DFT results

Q: What does hybrid DFT (HSE06) give for a neutral Ti vacancy (site 3 of 3) in SrTi2O5 (space group C2) (48-atom cell) (remark: doubtful: two programs disagree under PBEsol)?
A: The net magnetic moment of the simulation cell (spin only) is 4 μB.

Task: estimate the DFT (PBEsol) result for a neutral indium vacancy defect (Vac_In) (next to 4 Sb) in In₂Al₂AsSb₃ (space group Pm) (32-site supercell) (remark: doubtful).
Answer: net magnetic moment of the simulation cell (spin only) 0.406 μB and maximum local spin moment 0.052 μB

Task: estimate the DFT (PBEsol) result for a neutral native chlorine interstitial (Clᵢ) in Cs₂SnCl₄Br₂ (space group I4/mmm) (36-site supercell).
Answer: net magnetic moment of the simulation cell (spin only) 1 μB and maximum local spin moment 0.466 μB

Q: What does DFT (r2SCAN) give for a neutral oxygen vacancy defect (Va_O) (site 1 of 4) in VP₂O₇ (space group P1) (40-site supercell)?
A: The net magnetic moment of the simulation cell (spin only) is 6 μB and the maximum local spin moment is 1.544 μB.

Task: estimate the MS0 result for a germanium substitutional on oxygen (Ge_O) (site 3 of 5) in monoclinic Y₂O₃ (substituted fraction x = 1/27).
Answer: net magnetic moment of the simulation cell (spin only) 2 μB and maximum local spin moment 0.673 μB

Q: What does r2SCAN+D3(BJ) give for V substituting for Al in RuAl2 (space group I4/mmm) (1 in 18) (remark: doubtful: the moment doesn't fit the electron count, so bands are partly filled on this k-mesh)?
A: The net magnetic moment of the simulation cell (spin only) is 2.349 μB and the maximum local spin moment is 1.766 μB.

Q: What does DFT (PBEsol) give for a tungsten substitutional on antimony (W_Sb) in Ca₂BiSbO₆ (space group R-3) (substituted fraction x = 1/4)?
A: The net magnetic moment of the simulation cell (spin only) is 1 μB and the maximum local spin moment is 0.306 μB.

Q: What does DFT (r2SCAN) give for Co substituting for Sn in chalcopyrite CdSnAs2 (space group I-42d) (1 in 8)?
A: The net magnetic moment of the simulation cell (spin only) is 1 μB and the maximum local spin moment is 1.555 μB.

Q: What does DFT (r2SCAN) give for an antimony substitutional on silicon (Sb_Si) in beta-Si₃N₄ (space group P6₃/m) (substituted fraction x = 1/12)?
A: The net magnetic moment of the simulation cell (spin only) is 0.999 μB and the maximum local spin moment is 0.225 μB.

Task: estimate the DFT (PBEsol) result for a neutral gallium vacancy defect (Vac_Ga) in TaMnGa₂ (space group P4/mmm) (32-site supercell) (remark: doubtful).
Answer: net magnetic moment of the simulation cell (spin only) 20.77 μB

Q: What does SCAN+rVV10 give for a neutral Tl vacancy (site 3 of 3) in Tl3TiOF5 (space group P1) (30-atom cell)?
A: The net magnetic moment of the simulation cell (spin only) is 1 μB and the maximum local spin moment is 0.346 μB.

Task: estimate the DFT (LDA) result for a nitrogen substitutional on oxygen (N_O) (site 2 of 6) in TaNbO₅ (space group C2) (10% N substitution).
Answer: net magnetic moment of the simulation cell (spin only) 1 μB and maximum local spin moment 0.252 μB

Task: estimate the optB86b-vdW result for a neutral Sc vacancy (site 1 of 2) in Sc2GaAl3N6 (space group P3m1) (48-atom cell) (remark: doubtful: the moment doesn't fit the electron count, so bands are partly filled on this k-mesh).
Answer: net magnetic moment of the simulation cell (spin only) 1.192 μB and maximum local spin moment 0.124 μB

Q: What does TASK give for Ta substituting for Pt in PtN2 (space group Pa-3) (1 in 8)?
A: The net magnetic moment of the simulation cell (spin only) is 1 μB and the maximum local spin moment is 0.668 μB.

Q: What does hybrid DFT (HSE06) give for a neutral carbon vacancy defect (Va_C) (next to 3 Hf and 3 V) in Hf₅VC₂N₄ (space group P3m1) (48-site supercell) (remark: doubtful)?
A: The net magnetic moment of the simulation cell (spin only) is 0.559 μB and the maximum local spin moment is 1.969 μB.

Task: estimate the DFT (r2SCAN) result for a neutral silicon vacancy defect (Vac_Si) (site 4 of 4) in Si₂C₃ (space group Cm) (50-site supercell).
Answer: net magnetic moment of the simulation cell (spin only) 2 μB and maximum local spin moment 0.367 μB

Q: What does hybrid DFT (HSE06) give for a neutral native arsenic interstitial (Asᵢ) in Co₃AsO₈ (space group R-3m) (48-site supercell)?
A: The net magnetic moment of the simulation cell (spin only) is 7 μB and the maximum local spin moment is 2.539 μB.

Task: estimate the DFT (LDA) result for a mercury substitutional on indium (Hg_In) in CaInCl₃ (space group Cmcm) (substituted fraction x = 1/6).
Answer: net magnetic moment of the simulation cell (spin only) 1 μB and maximum local spin moment 0.617 μB

Task: estimate the N12 result for a boron substitutional on carbon (B_C) in MgCN₂ (space group P6₃/mmc) (12.5% B substitution) (remark: doubtful: the moment doesn't fit the electron count, so bands are partly filled on this k-mesh).
Answer: net magnetic moment of the simulation cell (spin only) 0.850 μB and maximum local spin moment 0.216 μB

Q: What does DFT (PBEsol) give for a tantalum substitutional on lead (Ta_Pb) (site 1 of 2) in Pb₃O₄ (space group Pbam) (substituted fraction x = 1/12) (remark: doubtful)?
A: The net magnetic moment of the simulation cell (spin only) is 0.333 μB and the maximum local spin moment is 0.059 μB.

Q: What does DFT (r2SCAN) give for Mn substituting for Lu in Lu2Si2O7 (space group C2/m) (1 in 6)?
A: The net magnetic moment of the simulation cell (spin only) is 4 μB and the maximum local spin moment is 3.547 μB.

Q: What does DFT (PBEsol) give for a neutral platinum vacancy defect (Vac_Pt) (site 4 of 4) in Mg₂Pt₉Ni (space group P4/mmm) (48-site supercell) (remark: doubtful)?
A: The net magnetic moment of the simulation cell (spin only) is 0.143 μB.

Task: estimate the DFT (r2SCAN) result for W substituting for Ta in Na2LiTaS4 (space group P-42m) (1 in 4).
Answer: net magnetic moment of the simulation cell (spin only) 1 μB and maximum local spin moment 0.639 μB

Task: estimate the DFT (r2SCAN) result for a neutral La vacancy (site 2 of 2) in NaLa2TaO6 (space group R3) (30-atom cell) (remark: doubtful).
Answer: net magnetic moment of the simulation cell (spin only) 3 μB

Task: estimate the DFT (r2SCAN) result for a neutral cadmium vacancy defect (Vac_Cd) in Mg₂CdZnO₄ (space group P4/mmm) (32-site supercell) (remark: doubtful: the moment doesn't fit the electron count, so bands are partly filled on this k-mesh).
Answer: net magnetic moment of the simulation cell (spin only) 1.532 μB and maximum local spin moment 0.298 μB

Task: estimate the DFT (PBEsol) result for an indium substitutional on germanium (In_Ge) in Zn₂GeO₄ (space group I4₁/amd) (substituted fraction x = 1/4) (remark: doubtful: the moment doesn't fit the electron count, so bands are partly filled on this k-mesh).
Answer: net magnetic moment of the simulation cell (spin only) 0.854 μB and maximum local spin moment 0.089 μB

Q: What does DFT (PBEsol) give for Ga substituting for Fe in rhombohedral BiFeO3 (space group R3c) (1 in 8)?
A: The net magnetic moment of the simulation cell (spin only) is 5 μB and the maximum local spin moment is 3.606 μB.

Task: estimate the DFT (PBEsol) result for an iron substitutional on boron (Fe_B) in c-BN (substituted fraction x = 1/27).
Answer: net magnetic moment of the simulation cell (spin only) 1 μB and maximum local spin moment 0.638 μB

Task: estimate the DFT (PBEsol) result for an iron substitutional on aluminum (Fe_Al) in Y₃AlO (space group R-3m) (substituted fraction x = 1/7) (remark: doubtful).
Answer: net magnetic moment of the simulation cell (spin only) 1.534 μB

Task: estimate the DFT (PBEsol) result for a neutral magnesium vacancy defect (Vac_Mg) (site 1 of 3) in Mg₃Cd₂Zn₃O₈ (space group Cm) (32-site supercell).
Answer: net magnetic moment of the simulation cell (spin only) 1.995 μB and maximum local spin moment 0.337 μB

Task: estimate the TASK result for P substituting for Se in Cs2Pt3Se4 (space group Fmmm) (1 in 16).
Answer: net magnetic moment of the simulation cell (spin only) 0.998 μB and maximum local spin moment 0.169 μB

Q: What does DFT (PBEsol) give for a cadmium substitutional on gallium (Cd_Ga) (site 2 of 3) in InGa₅PAs₅ (space group P2) (substituted fraction x = 1/10) (remark: doubtful)?
A: The net magnetic moment of the simulation cell (spin only) is 0.097 μB and the maximum local spin moment is 0.012 μB.